Simulation summary

formula & symmetry & system & theory & remark & result \\
\hline
2H-AlN & - & substitutional Ir impurity at the Al site (Ir_Al), within the relaxation time approximation at 300 K, 1 × 10^20 defects per cm^3, each with charge -1 and 3 unpaired electrons, no scattering by free carriers & HSE06 (partly with r²SCAN force constants) + T-matrix and Boltzmann transport & the same calculation in r2SCAN missed its lab check on dopants that give free carriers; the defect's scattering is probably a little low; leaves out scattering by the defect's spin or reorientation & 50% accumulation frequency of the lattice thermal conductivity 6.4 THz; MFP at the 50% point of the phonon thermal conductivity accumulation function 68 nm \\
H-decorated In_Si near the (001) Si–Si4O5N2 interface & - & 3.4 Å on the silicon side of interface no. 1 & HSE06 & one site in one model & net magnetic moment (spin only) in charge state 0 0.00 μB \\
bare Cu(111) & - & C atom (bonded to 3 H and C; C-C 1.51 Å; one of 6 alike) of intact adsorbed Ti(OiPr)4, coverage 0.67 per nm² & r²SCAN+rVV10 & - & internuclear distance of the carbon-hydrogen bond 1.09 Å; height above the topmost non-hydrogen atom of the adsorbate-free surface 3.7 Å \\
ZB GaAs & - & C-Sn pair (C_As–Sn_Ga), lowest formation energy configuration for each q & HSE06 & - & minimum principal component of the elastic dipole tensor for q = 0 (positive = expansive) -8.2 eV; intermediate eigenvalue of the elastic dipole tensor in charge state 0 (positive for lattice expansion) -8.2 eV; P_1 in the 0 charge state (elastic dipole principal values ordered P_1 ≥ P_2 ≥ P_3, positive for dilatation of the crystal) -7.3 eV \\
clean rutile TiO2(110) slab & - & ordered monolayer of the thiol C7H8S (R-SH → RS* + H*, R = benzyl, H* on a surface anion), 2-molecule cell, 5.23 molecules/nm² & optB88-vdW on rev-vdW-DF2 geometries & this kind of calculation missed its lab check; sensitive to the slab's thickness; such changes were mostly too negative; not every molecule is bonded to the surface; protons moved, so the layer isn't quite the equation's product & coating-induced vacuum level shift without band bending -1.59 eV \\
Gd-substituted polar orthorhombic Hf0.5Zr0.5O2 with Gd on 6.25% of cation sites and 1.56% of the O sites vacant to compensate it & - & (001) film, ε_xx = ε_yy = +2%, single SQS cell (Hf15Zr15Gd2O63), lowest unconstrained switching pathway found, 32 f.u. switched & LDA & not checked against measurements; the path passes a structure below both polar states; may be too low; its saddle is one of uniform reversal & barrier height for polarization switching 16.1 meV per formula unit \\
HfZrO4 & Pc & Sc on Hf's site next to interstitial H, polar orthorhombic phase, Hf and Zr in alternate (001) planes, charge -1, spin 1/2, about C1 symmetry, nucleus: Zr with 7 O at 2.05 to 2.25 Å, 3.54 Å from the atom with the most spin & HSE06 & this charge is never the stable one & net spin within the atom's Voronoi cell 0.017 electrons; atomic s spin population ρ_s (PAW sphere) 0.004 electrons; d-projected spin magnetization within the atom's PAW sphere 0.013 electrons \\
the reaction Rh(cyclo[CH2CHCHCHCHCH])(EtCp)* → Rh(EtCp)* + cyclo[CH2CHCHCHCHCH]* on Rh(100) & - & - & harmonic transition-state theory on optB88-vdW//rev-vdW-DF2 & the same calculation in rev-vdW-DF2 missed its lab check on barriers; the barrier may be far too high, as the path may not begin at the reactant's lowest pose & log10 of the reverse rate coefficient in s⁻¹ per surface site at 300 °C, for unit coverages of the reacting species 5.9 \\
the aqueous cleavage of the Si-H bond of SiH(SiH3)F-H (a cluster model of silicon) by OH⁻ & - & 3 further explicit waters, etchant at 1 mol/L, associative path & r²SCAN-D4/SMD//B3LYP-D4 & this method missed its lab check; another path, with a much lower barrier, may be taken instead; rough, as its top isn't a saddle & effective activation Gibbs energy at 25 °C (maximum rise above the lowest preceding minimum, reactants included) 30.2 kJ mol⁻¹; log10 of the Eyring rate constant per bond (s⁻¹) at 25 °C and 1 M etchant 7.5 \\
Si2CN4 & Aea2 & Na on Si's site & r²SCAN with HSE06 band edges & the host's gap may be too narrow & (−1/0) thermodynamic transition level above the valence band edge 1.84 eV; (−1/0) thermodynamic transition level below the conduction band edge 3.93 eV; (−2/−1) thermodynamic transition level above the valence band edge 2.47 eV; (−2/−1) thermodynamic transition level below the conduction band edge 3.30 eV \\
near-interface V_Ge in a SiO2/Si0.75Ge0.25(001) stack (Si0.75Ge0.25 strained to the Si lattice) & - & 4.7 Å from interface 2 on the Si0.75Ge0.25 side, at a site with 1 Ge and 3 Si nearest neighbours & HSE06 & one site in one model; the defect moves or rebonds away from this site; this method missed its lab check & isotropic 29Si hyperfine splitting constant of the atom bearing the most spin density, in the -1 charge state -286.7 MHz \\
the reaction Ru(CO)5* → Ru(CO)4* + CO* on Ru(0001) precovered with 5.0 O per nm² & - & 1.59 nm² cell & rev-vdW-DF2 & this method missed its lab check on clean surfaces' barriers; a ligand is bound by another atom than usual; an adsorbed state may be short-lived & activation energy from the adsorbed reactant 0.01 eV \\
H_i defect in amorphous In-Ga oxide, cation ratio In:Ga = 1:2 & - & 180-atom supercell, sample 5 & DD-PBE0 + transition-state theory with r²SCAN prefactors & a learned potential made the glass; the activation energy is too high, to judge by measurements & log10 D_0 (cm²/s), q = +1, 100–400 °C -0.3 \\
In-Zn-O in the amorphous phase (In:Zn at. ratio 1:3) & - & O atom (neighbours Zn at 1.95 Å (which has 4 O), Zn at 1.97 Å (4 O), Zn at 2.08 Å (5 O), Zn at 2.12 Å (5 O)), sample from quench run 7, no defects, structurally rearranged to lower energy, line broadening of 1 eV, absolute energy scale set by the measured peak of ZnO & r²SCAN with half a core hole & such values missed their lab check; a learned potential made the glass & photon energy at which the O K-edge absorption cross section first reaches 0.25 Mb 531.30 eV; O K-edge XAS centroid (528–548 eV) 538.73 eV; 1st peak energy in O K-XANES (of 2 peaks) 534.6 eV; photon energy of O K-edge absorption peak 2 of 2 540.2 eV \\
Au & Fm-3m & interstitial C at the 1/2⟨110⟩ 60° dislocation, Burgers vector 1/2⟨110⟩, line along ⟨110⟩, glide plane (111), one defect per 8.7 Å of line & r²SCAN on PBEsol geometries & this method missed its lab check in other metals & binding energy to the dislocation (positive = attractive) 0.42 eV \\
NiSi & #62 & carbon-nitrogen complex with each atom occupying its own nickel vacancy in an off-centre position, MnP type structure, 96-site supercell, 3.17 Å apart, on lattice sites 3.34 Å apart, sharing 1 host neighbour, C beside 4 Si and 1 Ni, N beside 3 Si and 1 Ni & RPBE on rescaled r²SCAN geometries & not checked against measurements; may include binding to the vacancies beside the guests; the interaction reaches far, so further shells and periodic images may matter & pair binding energy (positive when binding is favorable) -0.171 eV \\
Ir(111) surface with a (2×2) overlayer of O in fcc hollows at 0.25 ML coverage & - & band of the bend of CH bonded to two C, Ir and Pt (mixed with the rock of CH2 bonded to C and Ir; the 4th highest in wavenumber of 4 such; 2 modes per cell) at the reacting site after the step Pt(MeCp)Me3 → C9H15Pt* + H* (Pt(MeCp)Me3 dissociates at a C-H bond of the ring's methyl), 1.0 nm² surface cell & r²SCAN+rVV10 & such values missed their lab check in r2SCAN+rVV10; the product may have lower forms & intensity-weighted average harmonic wavenumber 783 cm-1; harmonic wavenumber with deuterium substituted for hydrogen 602 cm-1 \\
gaseous SnH & - & name: tin monohydride & binary-encounter-Bethe (BEB) theory on G0W0 levels//ωB97X-D3(BJ) & not checked against measurements & total electron-impact ionization cross section at 50 eV 5.92 Å²; total electron-impact ionization cross section at 70 eV 5.51 Å²; total electron-impact ionization cross section at 100 eV 4.81 Å²; total electron-impact ionization cross section at 200 eV 3.29 Å²; total electron-impact ionization cross section at 500 eV 1.72 Å²; total electron-impact ionization cross section at 1000 eV 0.998 Å² \\
gaseous TaO(OMe)3 & - & name: trimethoxooxotantalum & binary-encounter-Bethe (BEB) theory on G0W0 levels//ωB97X-D3(BJ) & not checked against measurements & Maxwell-averaged electron ionisation rate coefficient ⟨σv⟩ at T_e = 2 eV 3.4e-16 m³/s; Maxwell-averaged electron ionisation rate coefficient ⟨σv⟩ at T_e = 3 eV 3.2e-15 m³/s; Maxwell-averaged electron ionisation rate coefficient ⟨σv⟩ at T_e = 5 eV 2.3e-14 m³/s; Maxwell-averaged electron ionisation rate coefficient ⟨σv⟩ at T_e = 10 eV 1.3e-13 m³/s \\
NH2/OH/NH-terminated a-Si2N2O (1.7, 3.4 and 3.4 groups/nm², respectively) & - & etch step (*N)(*O)2SiF + HF(g) → (*N)(*O)SiF2 + *OH (HF breaking the Si-O back bond), at the reacting Si, whose initial neighbours F, O, O and N sit at 1.59, 1.62, 1.62 and 1.70 Å, with cleavage of the 1.62 Å bond, lateral cell area 1.18 nm² & transition-state theory on rev-vdW-DF2//r²SCAN+rVV10 & r2SCAN+rVV10 missed its lab check on barriers; a higher saddle may lie on the way; its edge-sharing tetrahedra may be unusually reactive; one patch of a glass that a learned potential made; one site of one small amorphous model; the surface is metastable, as it has a lower form & log10 of the reaction rate per free site in s⁻¹ from the gas phase at 1 Torr and 250 °C -0.4; log10 of the reaction rate per free site in s⁻¹ from the gas phase at 1 Torr and 600 °C 0.8; log10(k/s⁻¹) for barrier crossing from the adsorbed state at 25 °C -5.2; log10(k/s⁻¹) for barrier crossing from the adsorbed state at 250 °C 2.5; log10(k/s⁻¹) for barrier crossing from the adsorbed state at 600 °C 6.7 \\
zircon (ZrSiO4) & - & P-vacancy pair (P_Si–V_Zr), charge -1, C1 symmetry, local vibrational mode: the 2nd highest of 3 found about its light atoms, mainly a stretch of Si-O, in a phonon gap & RPBE at r²SCAN's lattice & its lab check passed, but had no case like this & harmonic vibrational wavenumber 757 cm-1 \\
c-BN & - & substitutional Cr impurity at the B site (Cr_B), charge 0, spin 3/2, about C2v symmetry, nucleus: B with 4 N at 1.53 to 1.58 Å, 2.66 Å from the atom with the most spin, mean of 4 alike & HSE06 & - & net spin within the atom's Voronoi cell 0.017 electrons; atomic s spin population ρ_s (PAW sphere) 0.004 electrons; p-orbital spin population in the atom's PAW sphere 0.008 electrons \\
amorphous In-Ga oxide (In:Ga = 2:1) & - & nearest metal to an H on metal at an O vacancy holding one H (charge -1; with two electrons trapped on metals) & HSE06 ΔSCF on r²SCAN geometries & not checked against measurements; a learned potential made the glass; without the cell's charged background, about 0.2 eV higher per unit of positive charge; most sites may ionize in a larger cell; some sites include a lasting rearrangement of the glass; most sites are probably less stable than at charge +1 & In 3d BE shift vs. the defect-free film's In mean (average of 8 In sites) -0.13 eV; minimum In 3d core-level binding-energy shift over 8 In sites (relative to the In mean in the defect-free film) -0.51 eV; highest In 3d core-level shift among 8 In sites, relative to the mean In 3d binding energy of the defect-free film 0.60 eV \\
the aqueous oxidation of the Si-Si bond of Si(OH)3-Si(SiH3)(GeH3)2 (a cluster model of SiGe) by HO2⁻ & - & 3 further explicit waters, etchant at 1 mol/L, multistep oxidation & ωB97M-V/SMD//B3LYP-D4 & this method missed its lab check & ΔG‡ component at 25 °C from the electronic energy in vacuum 27.6 kJ mol⁻¹; continuum solvation component of the Gibbs free energy barrier at 25 °C 14.2 kJ mol⁻¹; zero-point component ΔE_ZPE of the Gibbs activation energy at 25 °C -6.4 kJ mol⁻¹; thermal correction to ΔH‡ at 25 °C (ZPE not included) 0.5 kJ mol⁻¹; −TΔS‡ at 25 °C -0.9 kJ mol⁻¹ \\
H-terminated Si(100)-(2×1) (one H per dimer atom) & - & Cl atom (bonded to Mo; Cl-Mo 2.27 Å) of intact adsorbed MoOCl4, surface coverage 0.85 nm⁻² & r²SCAN ΔSCF on r²SCAN+rVV10 geometries & not checked against measurements; partly dissociated, with a bond stretched by over 18%; at best metastable, as a reacted form is lower; a bond of the surface opens & Cl 2p3/2 XPS chemical shift referenced to the Cl atom bonded to Mo in the free MoOCl4 molecule -2.75 eV; initial-state component of the Cl 2p3/2 binding energy shift with respect to Cl bound to Mo in gaseous MoOCl4 -1.65 eV; final-state contribution to the Cl 2p3/2 core-level shift relative to Cl bonded to Mo in gas-phase MoOCl4 -1.10 eV \\
bare Ge(111), with adatoms and rest atoms (2×2) & - & recoil ejection of Ge from the surface, outward normal kick, outermost Ge site with 4 Ge-Ge bonds to the surface, 1.66 nm² surface cell at 0 K & r²SCAN molecular dynamics & this method missed its lab check on differences between elements' cohesive energies; from the kinematics of one elastic head-on hit from behind, so not a sputtering threshold & min. He ion impact energy for threshold recoil 28.7 eV; min. Ne ion impact energy for threshold recoil 8.36 eV; min. Ar ion impact energy for threshold recoil 6.21 eV; min. Kr ion impact energy for threshold recoil 5.72 eV; min. Xe ion impact energy for threshold recoil 6.20 eV; electron energy E_e required to produce the threshold recoil in a head-on elastic collision 162 keV \\
β-Ga2O3 & C2/m & Ca on Ga's site next to Ge on Ga's site, in its lowest form at each charge & HSE06 & not checked against measurements & (0/+1) thermodynamic transition level above the valence band edge 0.51 eV; pressure coefficient of the (+1/0) transition level relative to the valence band maximum -6 meV/GPa; ∂(E_CBM − ε(+1/0))/∂P 52 meV/GPa \\
unterminated 4H-SiC(11-20) surface & - & C atom (bonded to 2 O and C, and to C of the surface) of intact adsorbed acetic acid, surface coverage 0.93 nm⁻² & r²SCAN ΔSCF on r²SCAN+rVV10 geometries & at best metastable, as a reacted form is lower & C 1s BE (vs. E_vac of the adsorbate-free surface, one-point calibration to experiment) 293.48 eV; C 1s CLS relative to the substrate component 5.67 eV; C 1s CLS in the initial-state approximation, relative to the substrate peak 4.55 eV; ΔBE_final(C 1s) vs. substrate peak 1.12 eV \\
W & #229 & randomly distributed substitutional S on W sites, N_defects/N_sites = 12.0/100 & PBEsol & not fully relaxed & typical S–S NN distance 3.06 Å; typical distance d(S–W) to the closest W atom 2.39 Å; typical W–W NN distance 2.67 Å \\
gaseous LuBr3 & - & name: lutetium tribromide & binary-encounter-Bethe (BEB) theory on G0W0 levels//ωB97X-D3(BJ) & not checked against measurements & Maxwell-averaged electron ionisation rate coefficient ⟨σv⟩ at T_e = 2 eV 5.1e-16 m³/s; Maxwell-averaged electron ionisation rate coefficient ⟨σv⟩ at T_e = 3 eV 4.4e-15 m³/s; Maxwell-averaged electron ionisation rate coefficient ⟨σv⟩ at T_e = 5 eV 2.8e-14 m³/s; Maxwell-averaged electron ionisation rate coefficient ⟨σv⟩ at T_e = 10 eV 1.3e-13 m³/s \\
SiCl3CH3(a) → SiCl2CH3(a) + Cl(a) on the Si-terminated (110) face of Mo5Si3 & - & - & r²SCAN+rVV10//rev-vdW-DF2 & not checked against measurements & ΔE_r (each adsorbed species calculated separately) -1.32 eV \\
alpha-Al2O3 & #167 & Hf-La pair (Hf_Al–La_Al), charge +1, atom: O with 2 Al at 1.86 to 1.87 Å, 1 Hf at 2.07 Å and 1 La at 2.55 Å, 2.1 Å from the defect & r²SCAN & - & ground-state Bader charge of O -1.52 e; O Bader charge variation ΔQ with respect to the perfect lattice 0.15 e \\